According to r2SCAN, a zinc-for-aluminum substitution (Zn_Al) in AlFeLa2O6 (space group #12) (on 1 of 4 sublattice sites) (remark: not the ground state) has a substitution energy of 5.2 eV. At the r²SCAN+SOC level, a cadmium-for-indium substitution (Cd_In) (next to 4 As) in AlIn4N2As3 (space group #8) (on 1 of 12 sublattice sites) (remark: doubtful: it includes the strain energy of another functional's geometry) shows a substitution energy of 0.6 eV. At the r2SCAN level, a platinum-for-tantalum substitution (Pt_Ta) in 1T-tantalum(IV) sulfide (on 1 of 9 sublattice sites) (remark: doubtful: it includes the strain energy of another functional's geometry) shows a substitution energy of 2.9 eV. At the HSE06 level, a lutetium-for-tin substitution (Lu_Sn) in manganese distannide (space group #140) (on 1 of 16 sublattice sites) (remark: doubtful) shows a substitution energy of -1.3 eV. At the HSE06 level, In substituting for Ga in La6AuGa (space group C2/m) (1 in 4) (remark: doubtful: the cells may differ in a second way, such as a distortion that only some of them made, so their differences needn't come from the stated change) shows a substitution energy of 0.0 eV. At the r²SCAN+SOC level, a gallium-for-boron substitution (Ga_B) in W3B2 (space group #127) (on 1 of 12 sublattice sites) (remark: doubtful: it includes the strain energy of another functional's geometry) shows a substitution energy of 2.5 eV. According to PBEsol, a bismuth-for-germanium substitution (Bi_Ge) in Sc2Ge (space group #129) (on 1 of 8 sublattice sites) has a substitution energy of 0.3 eV. According to HSE06, a bismuth-for-selenium substitution (Bi_Se) (site 4 of 4) in ordered PtS0.25SeTe0.75 (space group #1) (on 1 of 8 sublattice sites) (remark: doubtful: it includes the strain energy of another functional's geometry) has a substitution energy of 0.2 eV. At the r²SCAN+D3(BJ) level, Ta substituting for W (site 1 of 2) in SnW2MoS8 (space group Pmm2) (1 in 4) shows a substitution energy of -1.3 eV. According to PBEsol, a chlorine-for-iodine substitution (Cl_I) (site 2 of 2) in SnInI3 (space group #63) (on 1 of 18 sublattice sites) has a substitution energy of -0.4 eV. According to r2SCAN, a zinc-for-aluminum substitution (Zn_Al) (site 1 of 4) in Al6As5Sb (space group #25) (on 1 of 12 sublattice sites) has a substitution energy of 1.1 eV. According to PET-OMat-S (machine-learned potential), Pt substituting for Cu in YCu2Zn3 (space group P6/mmm) (1 in 12) has a substitution energy of -1.3 eV. At the vdW-DF3-opt1 level, a lanthanum-for-yttrium substitution (La_Y) in double perovskite MoYBa2O6 (on 1 of 4 sublattice sites) (remark: doubtful: it includes the strain energy of another functional's geometry) shows a substitution energy of 1.5 eV. At the r2SCAN level, Se substituting for O (4-fold site) in orthorhombic LaTiO3 (space group Pnma) (1 in 24) shows a substitution energy of 5.5 eV. At the r2SCAN level, a gallium-for-aluminum substitution (Ga_Al) (7-fold site) in Al3Pd4Y (space group #166) (on 1 of 12 sublattice sites) shows a substitution energy of 0.4 eV. At the LDA level, a phosphorus-for-sulfur substitution (P_S) in tin(IV) sulfide (space group #12) (on 1 of 24 sublattice sites) (remark: doubtful: it includes the strain energy of another functional's geometry) shows a substitution energy of 1.9 eV.